CuSi2I3 [P-3m1] by HSE06+D3 -> E$_f$ -0.20 eV per atom
CaZnPb [No. 186] by r2SCAN -> cell volume per atom 24.8 Å³ per atom
ScRe$_2$ [No. 194] by r2SCAN+rVV10 -> E$_f$ -0.36 eV per atom
CaCl2-type CaBr$_2$ [No. 58] by r2SCAN -> electronic contribution to the dielectric constant 3.02, min. optical phonon freq. 35 cm^-1, highest vibrational frequency 257 cm^-1
CaY2O3Te [P42/mnm] by r2SCAN -> net spin moment 0.00 μB/atom
Tl$_4$WO$_5$ [No. 79] by a calculation of effective masses (r2SCAN on HSE06's structure, without spin-orbit coupling) -> smallest principal effective mass of holes 0.99 m_e, m$_h$* along the heaviest direction 1.41 m_e, VB1–VB2 splitting at the VBM 0.75 eV, closest approach in energy of the next band to the lowest conduction band in the vicinity of the CBM 0.36 eV, minimum energy spacing between the highest and second-highest valence bands near the band edge 0.53 eV
Li2MgIn [F-43m] by r2SCAN -> ratio of the second-largest to the largest principal plasma energy 1
LiAgI$_2$ [No. 115] by r2SCAN+rVV10 -> net spin moment 0.00 μB/atom